First-principles data

1. Er<sub>3</sub>Fe<sub>4</sub>Ge<sub>4</sub> (space group Immm): r2SCAN main component V<sub>zz</sub> of the EFG tensor at Fe -4.23 ×10²¹ V/m², asymmetry parameter of the electric field gradient at Fe 0.66
2. Zr5Si3S (space group P63/mcm): r2SCAN Drude plasma frequency 2.60 eV, square root of the mean-square Fermi velocity 3.75 ×10⁵ m/s, resistivity–mean free path product (ρλ) 28.9 ×10⁻¹⁶ Ω m², smallest intraband plasma frequency 2.29 eV, maximum plasma energy ħω_p 3.13 eV, resistivity–mean free path product along the best axis 20.2 ×10⁻¹⁶ Ω m²
3. V<sub>4</sub>Cr<sub>3</sub>Fe<sub>2</sub> (space group P-3m1): r2SCAN product of resistivity and electron mean free path along the least favourable axis 69.9 ×10⁻¹⁶ Ω m²
4. ZnBeGe<sub>2</sub>N<sub>4</sub> (space group I-4): r2SCAN with spin–orbit coupling magnitude of the valence-band spin splitting 0.00 meV, CB spin splitting 0.00 meV
5. Mg<sub>2</sub>ZnAl<sub>9</sub> (space group P4/mmm): r2SCAN product of resistivity and electron mean free path along the least favourable axis 8.09 ×10⁻¹⁶ Ω m²
6. Sc<sub>3</sub>Zn<sub>7</sub>Al<sub>2</sub> (space group R-3m): r2SCAN theoretical band gap E<sub>g</sub> 0.00 eV
7. KPdCl<sub>2</sub>F (space group P4/mmm): r2SCAN ΔE<sub>hull</sub> 37 meV atom⁻¹, atomisation energy per atom 3.25 eV/atom, density 3.74 g/cm^3
8. CsPa<sub>2</sub>O<sub>6</sub> (space group Fd-3m): HSE06 theoretical band gap E<sub>g</sub> 0.00 eV
9. HfTi3Ru4 (space group Pmmm): r2SCAN spectral reflectance R(λ) at 450 nm 59 %, spectral reflectance R(λ) at 550 nm 58 %, spectral reflectance R(λ) at 633 nm 58 %, spectral reflectance R(λ) at 650 nm 58 %
10. ScTi<sub>2</sub>B<sub>6</sub> (space group P6/mmm): r2SCAN incompressibility 236 GPa
11. TlOH (space group P2<sub>1</sub>): r2SCAN+rVV10 ⟨q<sub>Bader</sub>⟩(Tl) 0.66 e, ⟨q<sub>Bader</sub>⟩(O) -1.19 e, ⟨q<sub>Bader</sub>⟩(H) 0.53 e
12. LiPd<sub>6</sub>Be<sub>5</sub> (space group Immm): r2SCAN interband contribution to ε<sub>2</sub> at 0.5 eV 47, interband contribution to ε<sub>2</sub> at 0.75 eV 33, interband contribution to ε<sub>2</sub> at 1 eV 25, interband contribution to ε<sub>2</sub> at 1.25 eV 19, interband contribution to ε<sub>2</sub> at 1.5 eV 17, interband contribution to ε<sub>2</sub> at 2 eV 15
13. Mg<sub>2</sub>(AsO<sub>4</sub>)F (space group Cc): r2SCAN formation energy per atom -2.55 eV/atom
14. K<sub>4</sub>NiAs<sub>2</sub> (space group R-3m): r2SCAN+rVV10 total magnetic moment per atom 0.00 μB/atom
15. CH<sub>3</sub>Cl<sub>3</sub>Te (space group P2<sub>1</sub>/c): r2SCAN+rVV10 shifted to the HSE06 gap absorption threshold for vertical transitions at α = 1 μm⁻¹ 4.08 eV, theoretical absorption onset relative to the band gap 0.11 eV, absorption threshold for vertical transitions at α = 10 μm⁻¹ 4.32 eV, α<sub>dir</sub>(589 nm) 0.00 per μm, limiting efficiency of a 0.5-micrometre-thick solar cell based on the direct absorption spectrum 0.0 %
16. Ba<sub>3</sub>Pd<sub>2</sub>Bi<sub>3</sub> (space group Cmcm): r2SCAN+rVV10 L* value 67, a* coordinate in CIELAB color space -3, yellowness (b*) -6, C*<sub>ab</sub> 7